Computed values

rev-vdW-DF2 predicts that the band of the Ge-H stretch of GeH bonded to Ge and two Si (one mode per cell) at the reacting site after the step Si2H6(g) → Si2H5* + H* (at two bonded surface atoms (bare Ge and bare Ge)) on otherwise H-covered Si(110) (1.3 nm² cell) (remark: the product may have lower forms) has an average interatomic distance in the bonds that stretch of 1.557 Å.